DFT results

HgPb2Se3 in Immm by SCAN (remark: doubtful: it includes the strain energy of another functional's geometry) => E_form -0.37 eV per atom
VHfSi in P4/nmm by LAK => E_form -0.76 eV per atom
MoMg2O4 in C2/c by BEEF-vdW (remark: doubtful: it includes the strain energy of another functional's geometry) => E_form -2.14 eV per atom
BiAg8Ca2Sb in P-4m2 by DFT-r2SCAN => E_form -0.23 eV per atom
Ta5Te2 in I4/mmm by rev-vdW-DF2 => E_form -0.17 eV per atom
NiCoFe2Pt in P4mm by DFT-PBEsol => E_form -0.03 eV per atom
Ga4Fe5Mn in P4/mmm by DFT (LDA) => E_form -0.15 eV per atom
Hg3Zn2SSe4 in R3m by BEEF-vdW => E_form -0.30 eV per atom
C5H6N2O5 in P-1 by r2SCAN+D3(BJ)-ATM => E_form -0.73 eV per atom
SnRuLa3 in Fmmm by r2SCAN-L (remark: doubtful: it includes the strain energy of another functional's geometry) => E_form -0.48 eV per atom
VNb2N3 in I4/mmm by BLYP (remark: doubtful: it includes the strain energy of another functional's geometry) => E_form -0.84 eV per atom
SbB3N2P2 in P3m1 by MS-B86bl (remark: doubtful: it includes the strain energy of another functional's geometry) => E_form 0.03 eV per atom